Crystal  Symmetry  Case  Method  Remark  Isotropic ⁹¹Zr hyperfine coupling a [MHz]
monoclinic zirconia  P21/c, no. 14  aluminum–vacancy complex (Al_Zr–V_O), charge +2, spin 1/2, on the O site with 3 Zr at a mean 2.09 Å, about C1 symmetry, nucleus: Zr with 7 O at 2.04 to 2.30 Å, 4.35 Å from the atom with the most spin  HSE06  the isotropic part is numerically unsure by about 3 MHz; the isotropic part lacks core polarization  -5.49
HZO  Pc, no. 7  titanium–hydrogen complex (Ti_Hf–H_i), polar orthorhombic phase, Hf and Zr in alternate (001) planes, charge -2, spin 1/2, about C1 symmetry, nucleus: Zr with 7 O at 2.05 to 2.25 Å, 3.42 Å from the atom with the most spin  PBEsol on HSE06 geometries  hardly checked against measurements for such a metal; the isotropic part is numerically unsure by about 3 MHz; the isotropic part lacks core polarization  -4.16